With r²SCAN+rVV10, we obtain for CsSe4S5 (P-1) a mean atomic volume of 31 Å3/atom.